Computed values

| formula | symmetry | case | method | remark | result |
|---|---|---|---|---|---|
| bare α-Al2O3(0001) | - | surface Al atom (bonded to 5 O; 0.6 Å below the adsorbate-free surface's top heavy atom) beside reacted Ta(NMe2)5 (split into C8H24N4Ta (on Al and O) and C2H6N (on Al)), coverage 0.73 per nm² | HSE06 ΔSCF on r²SCAN+rVV10 geometries | its lab check passed, but had no case like this; its calibration, in a metal, may not carry over; other products may be lower | Al 2p3/2 binding energy (referenced to the vacuum level of the adsorbate-free surface, calibrated to one measured line) 78.10 eV |
| decomposition CH<sub>3</sub>CH<sub>2</sub>CH<sub>3</sub>* → CH<sub>3</sub>CHCH<sub>3</sub>* + H* over Al-terminated γ-TiAl(110) | - | - | rev-vdW-DF2 | - | breaking C-H bond distance at the TS 1.66 Å; magnitude of the imaginary frequency at the transition state in the rigid-slab approximation 1272 cm^-1; total net Bader charge of the adsorbed species in the TS geometry -0.77 e; ZPE(TS) − ZPE(reactant state) -0.20 eV |
| Mg on Sn's site in free-standing monolayer 1T-SnSe2 | - | - | HSE06 hybrid DFT | one charge is never the lowest in HSE06 (negative U); such values missed their lab check | double donor level (+1/+2) above E<sub>v</sub> 0.26 eV; double donor level (+1/+2) below E<sub>c</sub> 1.26 eV; absolute (+2/+1) transition level (vacuum level = 0) -6.32 eV; donor level (0/+1) above E<sub>v</sub> 0.18 eV; donor level (0/+1) below E<sub>c</sub> 1.34 eV; absolute (+1/0) transition level (vacuum level = 0) -6.40 eV |
| Ta(HBr)(NH<sub>2</sub>)Br* dissociation into Ta(NH<sub>2</sub>)Br* + HBr* on the nitrogen-terminated (10-11) surface of ε-TaN | - | - | harmonic transition-state theory on RPBE//rev-vdW-DF2 | - | log10 of the rate constant of the forward reaction in s⁻¹ at 200 °C 12.8; log10 of the rate constant of the forward reaction in s⁻¹ at 300 °C 12.7; log10 of the rate constant of the forward reaction in s⁻¹ at 400 °C 12.7; log10(k<sub>rev</sub>/s⁻¹) at 300 °C, per site at unit coverages 8.9 |
| hydroxylated monoclinic HfO2(-111), with 2.3 terminal OH and 2.3 bridging OH per nm², after adsorbing 4.6 HF per nm² | - | 1.31 nm² cell | HSE06//r²SCAN+rVV10 | a rebuilt layer, which a real surface needn't reach | vacuum-referenced valence-band maximum (VBM) of the slab -7.26 eV; lowest unoccupied state of the slab, referenced to the vacuum level -1.26 eV |
| low-density non-crystalline InGaZnO<sub>4</sub> (mass density 5.53 g/cm³) | - | O atom (bonded to 1 In, 1 Ga and 1 Zn; 3.94 Å from the defect) at interstitial H (charge -1; as a hydroxyl; nearest metals Ga at 2.3 Å, Zn at 2.6 Å, In at 2.8 Å, In at 2.8 Å and Zn at 2.9 Å) | r2SCAN meta-GGA | not checked against measurements; a learned potential made the glass; it may ionize in a larger cell; metals trap two of the electrons, and in HSE06 such forms are almost never as stable as charge +1; includes a lasting rearrangement of the glass; without the cell's charged background, about 0.2 eV higher per unit of positive charge; with the core hole its sign may differ | ΔE<sub>B</sub>(O 1s, initial state) with respect to the pristine-film O average -0.94 eV; initial-state ΔBE(O 1s) vs. the same atom without the defect -0.68 eV |
| a vacancy of Mo beside a vacancy of Se in free-standing monolayer 2H-MoSe2 | - | - | HSE06 hybrid DFT | such sites, shapes and spins missed their lab check | spin magnetic moment per supercell, charge state +1 1 μB |
| Ru(0001) surface with a 1/4 ML p(2×2) oxygen adlayer in hcp hollow sites | - | O atom (in CO; bonded to C) of reacted Cr(CO)6 (split into C5CrO5 (on Ru) and CO (on Ru)), coverage 0.99 per nm² | RPBE ΔSCF on r²SCAN+rVV10 geometries | not checked against measurements; other products may be lower | ΔBE(O 1s) vs. O bonded to C in Cr(CO)<sub>6</sub>(g) (adsorbate-free surface work function Φ added) -2.96 eV |
| hydroxylated monoclinic ZrO2(-111), with 4.5 bridging OH per nm² | - | Cl atom (in Cl3Si; bonded to Si, and to Zr of the surface; one of 2 alike) of the adsorbed product of the step O-H* + SiCl4 → O-SiCl3* + HCl, coverage 0.75 per nm² | PBEsol ΔSCF on r²SCAN+rVV10 geometries | not checked against measurements; the product may have lower forms | Cl 2p3/2 XPS chemical shift referenced to the Cl atom bonded to Si in the free SiCl<sub>4</sub> molecule -1.70 eV |
| dinickel silicide | Pnma, No. 62 | r2SCAN structure, axes b < a < c | DFT (PBEsol) | - | ballistic conductance per unit area across the (111) plane 0.670 ×10¹⁵ S/m² |
| strontium-doped ZrO<sub>2</sub>, antipolar orthorhombic phase (Pbca), 3.12% of cation sites doped, 1.56% of oxygen sites vacant as compensation | - | clamped to the polar phase's (111) plane at +3% biaxial strain, in its own lowest orientation, one quasi-random Zr31SrO63 cell | r²SCAN+rVV10 | - | volume per cation 35.26 Å3; half the trace of the in-plane stress tensor (tensile positive) 9.6 GPa |
| wurtzite gallium nitride | - | Ta at the Ga position, charge +2, no free-carrier scattering, 1e20 defects/cm³, averaged over directions | PBEsol (partly with r²SCAN force constants) + T-matrix and Boltzmann transport | the same calculation in r2SCAN missed its lab check on dopants that give free carriers; from a small supercell, whose images affect the defect strongly | lattice thermal conductivity at 300 K with defect scattering from the mass difference only 111 W/(m·K) |